## AlRhO3 (P63/mmc)
r2SCAN meta-GGA results
lowest thermal expansion in any direction at 300 K by r2SCAN: 2.5 10⁻⁶/K
highest thermal expansion in any direction at 300 K by r2SCAN: 8.9 10⁻⁶/K